First-principles data

formula; symmetry; case; method; remark; result
O at an interstitial site in low-density amorphous InGaZnO4, ρ = 5.24 g cm⁻³; -; at a site where it rests at charge 0 as a peroxide ion, with O bonded to Ga at 1.91 Å, Ga at 1.95 Å, and O bonded to In at 2.17 Å; DFT (r2SCAN); "a learned potential made the glass; not checked against measurements, and a related check on crystals missed; one site in one model"; transition level above valence band (0/-2) 0.62 eV
wurtzite AlN with 29.2% Sc on the cation sublattice; -; zero pressure, one Al34Sc14N48 SQS, single-domain state; hybrid DFT (HSE06); -; "piezoelectric constant e33 2.33 C/m²; piezoelectric constant e31 -0.72 C/m²; piezoelectric constant e15 -0.25 C/m²; piezoelectric constant e31,f of a clamped film -2.05 C/m²"
gas-phase formation of WClF5 and SiH2ClF from WF6 and SiH2Cl2 via ligand exchange; -; -; PW6B95-D3(BJ)//ωB97X-D3(BJ); not checked against measurements; activation enthalpy at 298 K (from separated reactants, singlet path) 111.1 kJ/mol
Si; -; (Te_Si–N_i) defect complex, net charge +1 e; DFT (r2SCAN); "such values missed their lab check; one k-point can split like atoms by about 0.3 eV; the frozen core may make Si's shifts 10 to 20% too large"; "initial-state Si 2p binding-energy shift from the perfect crystal (one atom 1.1 Å from the defect's centre) 0.58 eV; initial-state Si 2p binding-energy shift from the perfect crystal (one atom 1.8 Å from the defect's centre) 0.10 eV; initial-state Si 2p binding-energy shift from the perfect crystal (mean over 2 atoms 2.9 Å from the defect's centre) 0.21 eV; initial-state Si 2p binding-energy shift from the perfect crystal (mean over 2 atoms 3.4 Å from the defect's centre) 0.08 eV; initial-state Si 2p binding-energy shift from the perfect crystal (mean over 2 atoms 3.6 Å from the defect's centre) 0.93 eV; initial-state Si 2p binding-energy shift from the perfect crystal (one atom 3.9 Å from the defect's centre) 0.22 eV"
gas-phase dissociation GaF3(PMe3)⁻ (in loosely held pieces) → GaF2(PMe3) + F⁻; -; -; ωB97M-V//ωB97X-D3(BJ); not checked against measurements; dissociation energy at 0 K 2.84 eV
gaseous W(OMe)4; -; name: tetramethoxotungsten; ωB97X-D3(BJ); -; "shortest W-O distance (center to ligand) 1.853 Å; longest W-O distance (center to ligand) 1.877 Å; smallest O-W-O angle 88 degrees; largest O-W-O angle 164 degrees"
amorphous mixed oxide of indium, gallium and zinc in the atomic proportions 1:1:2; -; "Zn atom (bonded to 4 O; 3.64 Å from the defect) at an O vacancy holding one H (charge +1; as H on metal; the missing O was bonded to 2 Ga and 1 Zn; nearest metals Ga at 1.7 Å, Ga at 1.9 Å, Zn at 2.0 Å, In at 3.2 Å and Zn at 3.4 Å)"; DFT (r2SCAN); "such values missed their lab check; a learned potential made the glass"; "quadrupole coupling C_Q of ⁶⁷Zn 12.3 MHz; field-gradient asymmetry η 0.82"
AlNi; Pm-3m; O occupying an off-center position inside the Ni vacancy, structure type: CsCl, supercell size: 108 sites; DFT (r2SCAN); not checked against measurements; "site preference energy (by which it's more stable than O off-centre on a vacant Al site, with the chemical potentials of the host's elements equally far below the pure elements') 2.43 eV; site preference energy (by which it's more stable than interstitial O, with the chemical potentials of the host's elements equally far below the pure elements') 1.11 eV"
Ir(211): CCCC* → 2 C2*; -; -; rev-vdW-DF2; -; "C-C distance in the transition state (breaking bond) 2.03 Å; magnitude of the transition state's imaginary frequency (rigid slab) 578 cm-1; net Bader charge on the adsorbate in the transition state -1.18 e; zero-point correction to the forward barrier -0.06 eV"
a-HfO2 (6.7 OH/nm²); -; "reaction O-H* + HfI4 → O-HfI3* + HI at a full inhibitor layer of butylphosphonic acid (bound by BuPO3H2 + OH* → PC4H10O3* + H2O; 3.3 per nm²), 1.19 nm² periodic slab model"; HSE06-D3(BJ)//r2SCAN+rVV10; "not checked against measurements; from a constrained structure, not a true saddle; one patch of a glass that a learned potential made; the true top may be higher"; "transition-state energy (relative to the separated reactants) 0.11 eV; activation barrier (from the adsorbed state) 0.96 eV; shift of the transition-state energy by the inhibitor (inhibited less uninhibited surface, each at its best site) 2.72 eV"
quartz (O2Si); P3221; (C_O–Na_i) defect complex, q = -1, point group C1; HSE06 at r2SCAN's lattice; -; mean distance from C to 3 Si neighbours (for the defect's C) 1.748 Å
MoF6* on CH3-precovered Mo(110), 5.3 CH3 nm⁻²; -; periodic surface cell of 1.12 square nanometres; rev-vdW-DF2; "this method missed its lab check on clean surfaces; it binds differently on the clean surface"; change in adsorption energy from the clean surface (positive if weaker) -0.03 eV